Y3Sn (P63/mmc) was studied in r²SCAN, where its formation enthalpy equals -0.5 eV atom⁻¹. Li4Mn3V(PO4)4 (Pm) was studied in r²SCAN+U, where its formation enthalpy equals -2.5 eV atom⁻¹. Within r²SCAN+rVV10, BiPtO4 (Pbcn) is found to have a formation enthalpy of -0.9 eV atom⁻¹. Within r²SCAN+rVV10, Sb2F5 (C2) is found to have a formation enthalpy of -2.4 eV atom⁻¹. Within r²SCAN+U, Cu4OsNb3O12 (R-3) is found to have a formation enthalpy of -1.9 eV atom⁻¹. CaMgIn2O5 (Cmcm) was studied in r²SCAN, where its formation enthalpy equals -2.4 eV atom⁻¹. Au2ScRuO6 (P1) was studied in r²SCAN, where its formation enthalpy equals -1.4 eV atom⁻¹. BiSi2O4 (C2) was studied in r²SCAN, where its formation enthalpy equals -2.5 eV atom⁻¹.